Simulation summary

| formula | space group | functional | total magnetic moment per atom [μ_B/atom] |
|---|---|---|---|
| MnTiSi<sub>2</sub> | Pmn2<sub>1</sub> | DFT (LDA) | 0.2 |